DFT results

perovskite SrTiO3:Mg (1 Mg_Sr per 8 f.u.) (stress-free, space group Amm2, pseudocubic axes a ≤ b ≤ c, single domain at 0 K and fixed strain) was studied in r²SCAN+rVV10 with PBEsol's Born charges and ε∞ (remark: this method missed its lab check; the cell is polar, so this may be a frozen ferroelectric's response; omits the quantum motion that keeps real SrTiO3 non-polar), where its lowest principal static permittivity equals 35.2, its middle principal static permittivity equals 59.6 and its highest principal static permittivity equals 156. perovskite BaTiO3:Zr (5 Zr_Ti per 8 f.u.) (one quasi-random cell, stress-free, space group Pm, pseudocubic axes a ≤ b ≤ c, single domain at 0 K and fixed strain) was studied in PBEsol (remark: the same calculation in r2SCAN+rVV10 missed its lab check; functionals give different space groups; the cell is polar, so this may be a frozen ferroelectric's response), where its lowest principal static permittivity equals 67.4, its middle principal static permittivity equals 79.0 and its highest principal static permittivity equals 110. Within PBEsol, TiO2 (anatase, 8 f.u.) with 2 of the Ti sites occupied by Ca and 2 of the O sites vacant (lowest-energy arrangement identified, zero stress, space group P-1, ideal anatase setting with a ≤ b, monodomain, clamped (constant-strain) response at 0 K) (remark: the same calculation in r2SCAN+rVV10 missed its lab check; the anatase cell is probably only metastable; the anatase cell is partly reconstructed) is found to have a lowest principal static permittivity of 11.0, a middle principal static permittivity of 13.4 and a highest principal static permittivity of 17.2. a rutile (001) TiO2/ZrO2 SL (5 and 1 cation planes in turn, stress-free, space group Cmcm, the ideal rutile cell's axes a ≤ b, single domain at 0 K and fixed strain) was studied in r²SCAN+rVV10 with PBEsol's Born charges and ε∞ (remark: this method missed its lab check; the rutile cell can't hold a distortion that may lower it; a very soft mode makes the permittivity uncertain normal to the layers; functionals disagree over twofold along one direction; undoped rutile TiO2 comes out much too soft), where its lowest principal static permittivity equals 65.9, its middle principal static permittivity equals 144 and its highest principal static permittivity equals 590. TiO2 with a rutile-type crystal structure ((101) film strained 50% of the way to the lattice of IrO2, space group P21/c, the ideal rutile cell's axes, single domain at 0 K and fixed strain) was studied in LDA (remark: the same calculation in r2SCAN+rVV10 missed its lab check; functionals disagree over twofold along one direction; undoped rutile TiO2 comes out much too soft), where its lowest principal static permittivity equals 159, its middle principal static permittivity equals 200 and its highest principal static permittivity equals 292. TiO2 in the rutile structure with Ga on 2 of the Ti sites and 1 O site left vacant in 8 formula units (lowest-energy configuration found, (101) film epitaxially strained to IrO2, space group P1, ideal rutile axes, single domain at 0 K and constant strain) was studied in r²SCAN+rVV10 with PBEsol's Born charges and ε∞ (remark: this method missed its lab check; for one orientation of the dopants; undoped rutile TiO2 comes out much too soft), where its lowest principal static permittivity equals 50.0, its middle principal static permittivity equals 73.5 and its highest principal static permittivity equals 107. Within LDA, perovskite SrTiO3 with 1 Hf for Ti in 4 formula units ((001) film at 0% biaxial strain, space group P1, pseudocubic axes a ≤ b, single domain at 0 K and fixed strain) (remark: the same calculation in r2SCAN+rVV10 missed its lab check; for one orientation of the dopants; the cell is polar, so this may be a frozen ferroelectric's response; its symmetry isn't settled; omits the quantum motion that keeps real SrTiO3 non-polar) is found to have a lowest principal static permittivity of 61.7, a middle principal static permittivity of 117 and a highest principal static permittivity of 167. Within LDA, TiO2 in the rutile structure with Ga on 2 of the Ti sites and 1 O site left vacant in 8 formula units (lowest-energy configuration found, (101) film epitaxially strained to SnO2, space group P1, ideal rutile axes, single domain at 0 K and constant strain) (remark: the same calculation in r2SCAN+rVV10 missed its lab check; for one orientation of the dopants; the cell is polar, so this may be a frozen ferroelectric's response; undoped rutile TiO2 comes out much too soft) is found to have a lowest principal static permittivity of 51.9, a middle principal static permittivity of 66.6 and a highest principal static permittivity of 98.0.